formula	space group	system	functional	remark	result
diamond-cubic germanium	Fd-3m, No. 227	point defect S(Ge), at the measured lattice, charge 0, C3v symmetry	RPBE	the structure may be metastable in r2SCAN; may depend on the cell's size and k-points	⟨d(S–Ge)⟩ over 3 Ge neighbors of the defect S 2.403 Å
(101) surface of α-cristobalite SiO2 with 4.9 Q³ silanols/nm²	-	band of the skeletal bend at CH bonded to two C and Ru (mixed with the antisymmetric Ru-C stretch of CH bonded to two C and Ru; the lower in wavenumber of 2 such; 2 modes per cell) at the reacting site before the step O-Ru(C5H5)* + H2O → O-Ru(OH)* + CpH (earlier: RuCp2 binds at O-H and loses Cp as CpH), 1.6 nm² cell	r²SCAN+rVV10	such values missed their lab check in r2SCAN+rVV10	intensity-weighted average harmonic wavenumber 583 cm⁻¹; harmonic frequency ω of the deuterated analog (D for H) 512 cm⁻¹
periclase (magnesium oxide)	-	Ga(Mg)-Sc(Mg), charge +1, spin 1/2, about C2v symmetry, nucleus: Mg with 6 O at 2.08 to 2.11 Å, 4.13 Å from the atom with the most spin, mean of 2 alike	HSE06	this charge is never the stable one; the isotropic part lacks core polarization	smallest-magnitude principal value of the ²⁵Mg hyperfine tensor -4.24 MHz; principal value of A(²⁵Mg) with the second-largest magnitude -4.24 MHz; largest-magnitude ²⁵Mg A-tensor eigenvalue -4.97 MHz
surface reaction HCOOH_ads → COOH_ads + H_ads on Mo(110) with 7.1 × 10¹⁴ cm⁻² of preadsorbed CO	-	1.12 nm² cell	optB88-vdW//rev-vdW-DF2	the same calculation in rev-vdW-DF2 missed its lab check on clean surfaces' barriers; the barrier may be too high, as the path starts above the reactants' lowest state	ETS − EIS, with the adsorbed reactant as initial state 0.42 eV; reverse activation energy relative to the separately adsorbed products 0.90 eV; ΔΔE_TS (covered − clean, each vs. gas phase) 0.09 eV